First-principles data

We ran r2SCAN meta-GGA on a Ge-for-Si substitution paired with a S-for-C substitution in 4H-SiC (P6₃mc, #186) (on the hexagonal site of C and the hexagonal site of Si, net spin 0 μB at charge +2 and 1 μB at charge +1) (remark: the pair isn't bound at some charges; this method missed its lab check) and found that its transition level above valence band (+2/+1) is 2.10 eV and its transition level below conduction band (+2/+1) is 0.51 eV.

When Re on Al's site in ScAl7N8 (Cm) (an ordered alloy, on the 2a site with 4 N neighbours at a mean 1.91 Å) is calculated with r2SCAN with HSE06 band edges (remark: spin-orbit coupling matters here, and is left out; less sure for a partly filled d or f shell; a charge may not be stable; an unsure finite-size correction; the host's gap may be too narrow), the transition level above valence band (-2/-3) is 5.09 eV and the transition level below conduction band (-2/-3) is 0.26 eV.

We ran HISS on a N-for-O substitution in rhombohedral LaAlO₃ (net spin 1 μB at charge 0 and 0 μB at charge -1) (remark: this method missed its lab check) and found that its transition level above valence band (0/-1) is 2.60 eV and its transition level below conduction band (0/-1) is 3.56 eV.

We ran DD-RSH-CAM + a hydrogenic model with r2SCAN's band mass on a Zn-for-Bi substitution in BiSbTe₃ (P2/m, #10) (an ordered alloy) (remark: an unsure finite-size correction; spin-orbit coupling matters here, and is left out; this method missed its lab check) and found that its transition level above valence band (0/-1) is 0.00 eV and its transition level below conduction band (0/-1) is 0.47 eV.

When a Cu interstitial defect in Si₂CN₄ (Aea2, #41) is calculated with r2SCAN with HSE06 band edges (remark: a lower state may be missing; less sure for a partly filled d or f shell; an unsure finite-size correction; the carriers may be the host's own; a charge may not be stable; the host's gap may be too narrow), the transition level above valence band (-2/-3) is 4.83 eV and the transition level below conduction band (-2/-3) is 0.94 eV.

When a Ta-for-Al substitution in α-Al₂O₃ (net spin 2 μB at charge 0 and 3 μB at charge -1) is calculated with HISS (remark: this method missed its lab check), the transition level above valence band (0/-1) is 7.48 eV and the transition level below conduction band (0/-1) is 1.97 eV.

When a substitutional Sn atom paired with a H interstitial defect in cubic diamond (C) (net spin 0 μB at charge +1 and 1 μB at charge 0) is calculated with HISS (remark: the pair isn't bound at some charges; this method missed its lab check), the transition level above valence band (+1/0) is 3.06 eV and the transition level below conduction band (+1/0) is 2.96 eV.

When a Sr-for-In substitution in wurtzite InN (P6₃mc, #186) is calculated with r2SCAN with HSE06 band edges (remark: an unsure finite-size correction; may be too deep; this method missed its lab check), the transition level above valence band (0/-1) is 0.56 eV and the transition level below conduction band (0/-1) is 0.12 eV.

When Re on Ca's site in CaF2 (Fm-3m) is calculated with DD-RSH-CAM (remark: spin-orbit coupling matters here, and is left out; less sure for a partly filled d or f shell; the host's gap may be too wide), the transition level above valence band (-2/-3) is 11.89 eV, the transition level below conduction band (-2/-3) is 1.45 eV, the transition level above valence band (-3/-4) is 12.62 eV and the transition level below conduction band (-3/-4) is 0.73 eV.

We ran DD-r2SCAN on a Mg-for-Hf substitution paired with a H interstitial defect in monoclinic HfO₂ (net spin 1 μB at charge -2 and 0 μB at charge -3, in a metastable form at charge -2) (remark: one charge is never the lowest (negative U); the pair isn't bound at some charges) and found that its transition level above valence band (-2/-3) is 3.73 eV and its transition level below conduction band (-2/-3) is 2.85 eV.

We ran DD-PBE0 on r2SCAN geometries on interstitial Ag in amorphous LaAlO₃ (mean over cells' lowest sites) (remark: not checked against measurements; a learned potential made the glass) and found that its transition level above valence band (+1/-1) is 4.46 eV.

When an Er-for-Be substitution in wurtzite BeO (P6₃mc, #186) is calculated with r2SCAN with HSE06 band edges (remark: the host's gap may be too narrow; the carriers may be the host's own; this method missed its lab check; 4f levels left out), the transition level above valence band (+1/0) is 8.03 eV and the transition level below conduction band (+1/0) is 1.54 eV.

When a C interstitial defect in InAl₃As₄ (P4̄3m, #215) (an ordered alloy) is calculated with G0W0 from r2SCAN + r2SCAN relaxation energies (remark: a lower state may be missing; not converged with the cell's size; not checked against measurements), the transition level above valence band (+1/0) is 0.93 eV and the transition level above valence band (0/-1) is 1.45 eV.

When a Pt-for-Mg substitution in MgZnSe₂ (P4̄m2, #115) (an ordered alloy) is calculated with r2SCAN+rVV10 with HSE06 band edges (remark: spin-orbit coupling matters here, and is left out; less sure for a partly filled d or f shell; the host's gap may be too narrow), the transition level above valence band (+1/0) is 0.97 eV, the transition level below conduction band (+1/0) is 1.97 eV, the transition level above valence band (0/-1) is 1.91 eV, the transition level below conduction band (0/-1) is 1.03 eV, the transition level above valence band (-1/-2) is 2.64 eV and the transition level below conduction band (-1/-2) is 0.30 eV.

We ran DD-RSH-CAM + a hydrogenic model with r2SCAN's band mass on interstitial Li in zinc-blende GaP (F-43m) (remark: a lower state may be missing; this method missed its lab check) and found that its transition level above valence band (+1/0) is 2.28 eV and its transition level below conduction band (+1/0) is 0.03 eV. Experimentally, GaP (F-43m) has a defect level below the conduction band of 86 meV, or 0.086 eV (for Li, donor, interstitial with four Ga neighbours, associated with another defect) and a defect level below the conduction band of 56 meV (for Li, interstitial donor A, ionization energy, approximate, photoluminescence).

We ran DD-RSH-CAM on an Au interstitial defect in MgAl₂O₄ spinel (Fd3̄m, #227) (remark: a lower state may be missing; spin-orbit coupling matters here, and is left out; less sure for a partly filled d or f shell; the host's gap may be too wide; this method missed its lab check) and found that its transition level above valence band (+3/+2) is 2.52 eV, its transition level below conduction band (+3/+2) is 6.71 eV, its transition level above valence band (+2/+1) is 2.95 eV, its transition level below conduction band (+2/+1) is 6.29 eV, its transition level above valence band (+1/-1) is 7.07 eV and its transition level below conduction band (+1/-1) is 2.16 eV.